Calculated properties

Formula	Space group	System	Method	Remark	Result
Heusler ScPt2In	-	at the r2SCAN equilibrium geometry	HSE06 + Boltzmann transport with a constant mean free path	the same calculation in r2SCAN missed its lab check; the lattice has imaginary phonons at 295 K in one or more functionals	295 K ordinary Hall coeff. (low field, − for electrons, + for holes) 1.06 ×10⁻¹⁰ m³/C
wurtzite AlN	P63mc	interstitial C, charge +3, spin 1/2, about C3v symmetry, nucleus: N with 4 Al at 1.85 to 1.92 Å, 4.54 Å from the atom with the most spin, mean of 3 alike	PBEsol on HSE06 geometries	this charge is never the stable one; a lower, rearranged state exists	isotropic hyperfine parameter A_iso of ¹⁴N 2.73 MHz; nitrogen-14 anisotropic hyperfine parameter (A∥ − a)/2 0.49 MHz; ¹⁴N nuclear quadrupole coupling constant 0.41 MHz; Voronoi atomic spin population ρ 0.010 electrons
OH⁻-induced silicon–oxygen bond cleavage in Si(OH)3–OB(OH)3⁻ (a molecular model of borosilicate glass) in aqueous medium	-	3 additional explicit water molecules, 1 M etchant, associative mechanism	PBE0-D3(BJ)/SMD//B3LYP-D4	this method missed its lab check; continuum solvation is poor at so high a charge	reactant-complex free energy at 25 °C, referenced to the free reactants -3.5 kJ mol⁻¹; ΔG‡(TS1) vs. separated reactants (Si–O formation, 25 °C) 65.8 kJ mol⁻¹; ΔG(separated reactants → intermediate adduct) at 25 °C 46.2 kJ mol⁻¹; G(TS2) − G(separated reactants) for Si–O bond breaking with H transfer at 25 °C 54.1 kJ mol⁻¹; relative Gibbs energy of the post-reaction complex (25 °C, separated reactants as zero) 6.4 kJ mol⁻¹
the reaction WCl5(g) + 9/2 SiH3CH3(g) → WSi2(s) + 5/2 SiCl2(g) + 27/4 H2(g) + 9/2 CH3(g)	-	-	rev-vdW-DF2	this method missed its lab check, putting depositions too far uphill	electronic contribution to the reaction energy 8.82 eV; Gibbs free energy change at 200 °C for gaseous reactants and products each at 1 bar 2.95 eV; Gibbs free energy change at 300 °C for gaseous reactants and products each at 1 bar 1.91 eV; Gibbs free energy change at 400 °C for gaseous reactants and products each at 1 bar 0.85 eV
O-precovered Ru(0001) (0.25 ML, hcp sites, 2×2)	-	C atom (bonded to 3 H and N; one of 3 alike) of intact adsorbed NMe3, coverage = 0.99/nm2	r²SCAN ΔSCF on r²SCAN+rVV10 geometries	not checked against measurements	core-level C 1s binding-energy shift (relative to C bonded to 3 H and N in gaseous NMe3, after adding the adsorbate-free surface's work function) -0.75 eV; initial-state part of the C 1s shift (relative to C bonded to 3 H and N in gaseous NMe3, after adding the adsorbate-free surface's work function) 1.44 eV; final-state (screening) part of the C 1s shift (relative to C bonded to 3 H and N in gaseous NMe3, after adding the adsorbate-free surface's work function) -2.19 eV
CpRh(η4-C4H6)/(CH3)2NNH2 thermal ALD process for Rh on Rh(111)	-	doses: 10 Pa for 2 s then 100 Pa for 10 s, with 5 s purges	a mean-field microkinetic model on RPBE//rev-vdW-DF2 (worse than guessing on published processes)	this model missed its lab check; the precursor already loosens a ligand as it lands; the model has no sink for the precursor's carbon, so any that stays limits growth; self-limited growth	net growth per cycle (GPC) of Rh at 400 °C 1.2 atoms/nm²
silicon-doped tetragonal-phase Hf0.5Zr0.5O2 (P42/nmc), doping level 6.25% of cation sites	-	in-plane lattice fixed to the polar phase's (001) plane at +2% biaxial strain, most stable orientation of this phase, one Hf15Zr15Si2O64 special quasirandom structure	DFT-PBEsol	the same calculation in r2SCAN+rVV10 missed its lab check; the tetragonal cell is distorted, and is tetragonal only on average	total energy referenced to the monoclinic film 46.9 meV per formula unit
initially bare Au(100), after adsorbing 0.7 Br per nm²	-	1.34 nm² cell	r²SCAN+rVV10	-	mean QTAIM (Bader) atomic charge in the starting surface, surface Au subsequently bonded to 1 added Br -0.05 e; mean Bader charge of surface Au bonded to 1 added Br, after modification 0.06 e; dbb(Au–Au), mean over intact back bonds, before modification, surface Au bonded to 1 added Br 2.891 angstrom; average length of the unbroken Au–Au back bonds after surface modification, for surface Au atoms with 1 added Br attached 2.954 angstrom